1. MgSn3N4 (magnesium tin nitride) in No. 139: DFT-r2SCAN density 7.099 g/cm3, average distance from each atom to its closest neighbor 2.321 angstrom, a-axis lattice constant 4.669 angstrom, c-axis length 9.368 angstrom, average Sn-site bond length (6 nearest neighbors) 2.342 angstrom
2. intermetallic WNi in No. 51: RPA@r²SCAN (remark: doubtful: it includes the strain energy of another functional's geometry) formation energy from the elements 0.10 eV per atom